{"formula": "polar o-phase (Pca21) Hf0.75Zr0.25O2 containing uncompensated O vacancies at a site concentration of 1.56%", "case": "stress-free, single Hf24Zr8O63 special quasirandom structure, collective polarization reversal through the nonpolar tetragonal intermediate", "xc": "r2SCAN+rVV10", "remark": "not checked against measurements", "polarisation switching barrier [meV per formula unit]": 71.7, "energy of the switched state relative to the initial state, with the dopant sites unchanged [meV per formula unit]": 1.0, "spontaneous polarization P_s (half the switched charge along c) [μC/cm²]": 54.6}
{"formula": "Sc-doped wurtzite AlN with Sc on 41.7% of cation sites", "case": "zero external stress, single Al28Sc20N48 SQS cell, concerted ferroelectric switching via layered hexagonal geometry", "xc": "r2SCAN", "remark": "not checked against measurements; probably an upper bound", "polarisation switching barrier [meV per formula unit]": 53.7}
{"formula": "polar orthorhombic ZrO2 (space group 29) with cation-site Zn at 6.25% and compensating O vacancies on 3.12% of the O sublattice", "case": "zero external stress, one special quasi-random Zr30Zn2O62 cell, domain-wall-free switching with interchange of the spacer and polar layers", "xc": "LDA", "remark": "not checked against measurements", "polarisation switching barrier [meV per formula unit]": 28.0, "energy of the switched state relative to the initial state, with the dopant sites unchanged [meV per formula unit]": 27.9, "spontaneous polarization P_s (half the switched charge along c) [μC/cm²]": 43.8}
{"formula": "polar orthorhombic (Pca21) ZrO2 with Gd on 6.25% of the cation sites and Nb on 6.25% of the cation sites", "case": "no applied stress, one quasirandom Zr28Gd2Nb2O64 supercell, single-domain homogeneous reversal, Pbcm-mediated, O crossing from one side of the cation planes to the other", "xc": "LDA", "remark": "not checked against measurements", "polarisation switching barrier [meV per formula unit]": 122.4, "energy of the switched state relative to the initial state, with the dopant sites unchanged [meV per formula unit]": 0.6, "spontaneous polarization P_s (half the switched charge along c) [μC/cm²]": 66.0}
{"formula": "wurtzite GaN with Y on 33.3% of the cation sites", "case": "(0001) film at -1% biaxial strain, one quasi-random Ga32Y16N48 cell, lowest unconstrained path found for polarization reversal in 48 formula units", "xc": "r2SCAN+rVV10", "remark": "not checked against measurements", "polarisation switching barrier [meV per formula unit]": 52.3}
{"formula": "polar orthorhombic (Pca21) HfO2 with Zr on 25% of the cation sites", "case": "stress-free, one quasi-random Hf24Zr8O64 cell, lowest unconstrained path found for polarization reversal in 32 formula units", "xc": "LDA", "remark": "not checked against measurements", "polarisation switching barrier [meV per formula unit]": 58.3}
{"formula": "polar orthorhombic (Pca21) HfO2 with Y on 12.5% of the cation sites and compensating vacancies on 3.12% of the O sites", "case": "stress-free, one quasi-random Hf28Y4O62 cell, uniform polarization reversal through the tetragonal structure", "xc": "r2SCAN", "remark": "not checked against measurements", "polarisation switching barrier [meV per formula unit]": 41.3, "energy of the switched state relative to the initial state, with the dopant sites unchanged [meV per formula unit]": 35.5}
{"formula": "wurtzite GaN with 8.33% Sr and 8.33% Ti on the cation sublattice", "case": "zero external stress, single Ga40Sr4Ti4N48 SQS cell, concerted ferroelectric switching via layered hexagonal geometry", "xc": "r2SCAN", "remark": "not checked against measurements", "polarisation switching barrier [meV per formula unit]": 402.7, "energy of the switched state relative to the initial state, with the dopant sites unchanged [meV per formula unit]": 13.8, "spontaneous polarization P_s (half the switched charge along c) [μC/cm²]": 126.4}
{"formula": "La-doped wurtzite Al0.75Sc0.25N with La on 12.5% of cation sites", "case": "zero stress, single Al30Sc12La6N48 SQS, lowest-energy unconstrained switching path found, 48 f.u. reversed", "xc": "HSE06 on r2SCAN+rVV10 geometries", "remark": "not checked against measurements", "polarisation switching barrier [meV per formula unit]": 38.3}
{"formula": "wurtzite-type AlN", "case": "(0001) film, ε_xx = ε_yy = +1%, lowest unconstrained switching pathway found, 48 f.u. switched", "xc": "HSE06 on r2SCAN+rVV10 geometries", "remark": "not checked against measurements", "polarisation switching barrier [meV per formula unit]": 89.1}
{"formula": "polar orthorhombic (Pca21) ZrO2 with Gd on 6.25% of the cation sites, Ce on 3.12% of the cation sites and compensating vacancies on 1.56% of the O sites", "case": "stress-free, one quasi-random Zr29Gd2CeO63 cell, uniform polarization reversal with the polar and spacer layers swapping roles", "xc": "r2SCAN+rVV10", "remark": "not checked against measurements", "polarisation switching barrier [meV per formula unit]": 32.3, "energy of the switched state relative to the initial state, with the dopant sites unchanged [meV per formula unit]": 21.6, "spontaneous polarization P_s (half the switched charge along c) [μC/cm²]": 44.5}
{"formula": "ZrO2 (Pca2₁) doped with Si at 6.25% of the cation sublattice", "case": "film orientation (111), biaxial strain +1%, one Zr30Si2O64 SQS, switching path: uniform, polar ↔ spacer layer swap", "xc": "PBEsol", "remark": "not checked against measurements; the polar phase is strongly distorted", "polarisation switching barrier [meV per formula unit]": 18.6, "energy of the switched state relative to the initial state, with the dopant sites unchanged [meV per formula unit]": 0.0, "spontaneous polarization P_s (half the switched charge along c) [μC/cm²]": 39.3}
{"formula": "Gd,Ti-codoped polar orthorhombic (Pca2_1) HfO2 with Gd on 6.25% and Ti on 3.12% of the cation sites and compensating vacancies on 1.56% of the O sites", "case": "stress-free, single Hf29Gd2TiO63 special quasirandom structure, collective polarization reversal through the nonpolar tetragonal intermediate", "xc": "LDA", "remark": "not checked against measurements; the tetragonal structure is distorted", "polarisation switching barrier [meV per formula unit]": 44.7, "energy of the switched state relative to the initial state, with the dopant sites unchanged [meV per formula unit]": 1.9, "spontaneous polarization P_s (half the switched charge along c) [μC/cm²]": 51.2}
{"formula": "Gd-doped wurtzite AlN with Gd on 33.3% of cation sites", "case": "zero external stress, single Al32Gd16N48 SQS cell, concerted ferroelectric switching via layered hexagonal geometry", "xc": "PBEsol", "remark": "not checked against measurements", "polarisation switching barrier [meV per formula unit]": 208.9, "energy of the switched state relative to the initial state, with the dopant sites unchanged [meV per formula unit]": 2.2}
{"formula": "polar orthorhombic (Pca21) Hf0.5Zr0.5O2 with Al on 12.5% of the cation sites and Ta on 12.5% of the cation sites", "case": "zero stress, single Hf12Zr12Al4Ta4O64 SQS, lowest-energy unconstrained switching path found, 32 f.u. reversed", "xc": "r2SCAN+rVV10", "remark": "not checked against measurements; the saddle is unconfirmed", "polarisation switching barrier [meV per formula unit]": 19.3}
{"formula": "HfO2 (Pca2₁) doped with Ti at 18.8% of the cation sublattice", "case": "zero stress, single Hf26Ti6O64 SQS, lowest-energy unconstrained switching path found, 32 f.u. reversed", "xc": "LDA", "remark": "not checked against measurements; the saddle is unconfirmed", "polarisation switching barrier [meV per formula unit]": 72.7}